Q: What does LDA give for WCs4TeO6 [P3]?
A: The lowest optical phonon frequency at Γ (imaginary shown as negative) is 42.94 cm-1, the one-third of the trace of the high-frequency dielectric tensor is 3.357, the direction-averaged n(0) is 1.832 and the signed birefringence (n_ε − n_ω) is 0.097.

Q: What does PBEsol give for dilithium cuprate [Immm]?
A: The lowest optical phonon frequency at Γ (imaginary shown as negative) is 236.6 cm-1.

Task: estimate the MACE-MPA-0 (machine-learned potential) result for ordered AlAs0.5Sb0.5 [R3m] (-0.75% (0001) biaxial strain).
Answer: lowest optical phonon frequency at Γ (imaginary shown as negative) 60.95 cm-1

Q: What does r2SCAN+D4 give for CuAu-I ordered In0.5Ga0.5As [P-4m2]?
A: The lowest optical phonon frequency at Γ (imaginary shown as negative) is 57.71 cm-1.